DFT results

HSE06 on r²SCAN geometries gives an O atom (bonded to 1 In, 1 Ga and 1 Zn at 1.87 to 2.12 Å) in melt-quenched amorphous InGaZnO4 (quench rate 3 K/ps) (non-defective cell, melt-quench realization 3) (remark: such values missed their lab check; a learned potential made the glass) a nuclear quadrupole coupling constant C_Q of ¹⁷O of 3.44 MHz.